First-principles data

vdW-DF3-opt1 predicts that orthorhombic TaSi₂C₃ in Cmc2₁, #36 (remark: doubtful: it includes the strain energy of another functional's geometry) has a ΔHf of -0.01 eV/atom.
DFT-LDA predicts that tetragonal MoTaN in P4/nmm, #129 has a N(E) within ~0.4 eV of EF of 0.281 states/eV per atom.
HSE gives the cubic NiInSb(110) surface in F4̄3m, #216 (4.4-Å-thick slab) a N(E) within ~0.2 eV of EF of 0.345 states/eV per atom.
HSE gives a neutral Zn antisite on the Mg site in orthorhombic ordered Mg₀.₂₅Zn₀.₇₅O in Cmmm, #65 (32-atom host supercell, chemical potentials taken from the elemental phases) an E_f of 2.86 eV.
HSEsol gives a slab cut parallel to the (001) plane of Al₁₂Cr (ca. 8 Å thick, outermost aluminum exchanged for gallium) (remark: doubtful) a magnetization M of 0.16 Bohr magnetons per atom.
Experimentally, CdS (P63mc) has an electron affinity of 4.5 eV (n-type). HSE gives the rhombohedral CdS(112̄0) surface in R3m, #160 (6.2-Å-thick slab) an electron affinity of 3.70 eV.
PET-OMat-S (machine-learned potential) predicts that a neutral P self-interstitial in orthorhombic Pd₄Zr₃P₄ in Immm, #71 (33-atom host supercell, chemical potentials taken from the elemental phases) (remark: doubtful: the cell, or its vacuum, may be too small for this result) has an E_f of 1.12 eV.
r2SCAN+D3(BJ) predicts that a nanosheet of monoclinic ordered GaTe₀.₂₅S₀.₇₅ in Cm, #8 (1-layer-thick film) (remark: doubtful) has an electron affinity of 3.50 eV.
r2SCAN+D3(BJ) predicts that a nanosheet of trigonal LaGeI in P3̄m1, #164 (2 ML) (remark: doubtful) has a vacuum work function of 4.16 eV.
PET-MAD-S 1.6 (machine-learned potential) predicts that orthorhombic ZnRu₆V₅ in Cmmm, #65 has a G_Hill of 86.98 GPa, a modulus of elasticity (Hill average) of 227.8 GPa, a Voigt-Reuss-Hill Poisson ratio ν_VRH of 0.309, a polycrystalline longitudinal sound velocity of 5.741 km s⁻¹, a transverse elastic wave velocity in the polycrystal of 3.015 km s⁻¹ and a Debye temperature from elastic wave velocities of 422.7 K.
r²SCAN predicts that an In-for-Zn substitution in a sheet of ZnSnS₂ (sublattice concentration 1/8) (remark: doubtful) has an electron affinity of 4.64 eV.
r²SCAN predicts that Pt2AuSn4 in R-3m has a N(E) within ~0.4 eV of EF of 0.326 states/eV per atom.